Calculated properties

Within GGA-PBEsol, orthorhombic Al2CuNi in #44 (uniaxially strained by +1% along [001]) is found to have a mean density of states in a window of roughly ±0.2 eV centred on EF of 0.380 states/eV per atom, a mean Fermi speed of 6.678 10⁵ m/s and an E(ε) − E(0) of 0.434 meV/atom.
trigonal ordered Si0.5Sn0.5 in #156 was studied in PET-OMat-S (machine-learned potential), where its mean atomic volume equals 27.8 Å^3/atom.